Computed values

crystal  symmetry  system  method  remark  result
orthorhombic ZnSiN2  Pna21  In substituting for Si, 1 in 8  r²SCAN-L  doubtful: it includes the strain energy of another functional's geometry  substitution energy 5.57 eV
K3InBr4  I4/mmm  (100) surface, 16.3 Å film  r2SCAN  -  surface energy 0.11 J/m²